{"formula": "HCOOH* → COOH* + H* step on ruthenium(0001) carrying 1.3 preadsorbed 1,3-cyclohexadiene (chd) molecules per nm²", "case": "1.59 nm² cell, chd: 1,3-cyclohexadiene", "xc": "rev-vdW-DF2", "remark": "this method missed its lab check on clean surfaces' barriers; the search may have missed a lower arrangement of the layer; any barrier to entering the layer is left out", "ETS − E(gas-phase reactant) [eV]": -0.61}
{"formula": "clean β-Si3N4(0001) slab", "case": "N atom (in C6H18N3Ti; bonded to 2 C and Ti) of reacted Ti(NMe2)4 (split into C6H18N3Ti (on N and Si) and C2H6N (on Si)), coverage 0.67 per nm²", "xc": "r²SCAN+rVV10", "remark": "the surface is metastable, as it has a lower form; other products may be lower", "bonded N–C distance [Å]": 1.45, "bonded N–Ti distance [Å]": 1.96, "height above the topmost non-hydrogen atom of the adsorbate-free surface [Å]": 2.8}